First-principles data

crystal	space group	functional	result
monoclinic hafnium iodide	P2/c, #13	PBE+D3(BJ)	Hf–neighbour distance averaged over the 6 closest atoms 2.852 angstrom
orthorhombic HfSnSi2O8	Immm, #71	DFT (PBEsol)	Hf–neighbour distance averaged over the 6 closest atoms 2.043 angstrom
monoclinic ordered HfSe0.75S1.25	Cm, #8	PBE+D3(BJ)	Hf–neighbour distance averaged over the 6 closest atoms 2.590 angstrom
monoclinic HfTiMoN3 (hafnium titanium molybdenum nitride)	Pm, #6	DFT (r2SCAN)	Hf–neighbour distance averaged over the 6 closest atoms 2.184 angstrom
monoclinic HfGe5N4O6	Cm, #8	DFT (PBEsol)	Hf–neighbour distance averaged over the 6 closest atoms 2.107 angstrom; Ge–neighbour distance averaged over the 6 closest atoms 1.980 angstrom
monoclinic hafnium(IV) silicate	P2_1/c, #14	DFT (PBE)	Hf–neighbour distance averaged over the 6 closest atoms 2.077 angstrom
Hf2ZrSn3N8	C2/m	DFT (PBEsol)	Hf–neighbour distance averaged over the 6 closest atoms 2.176 angstrom; Zr–neighbour distance averaged over the 6 closest atoms 2.194 angstrom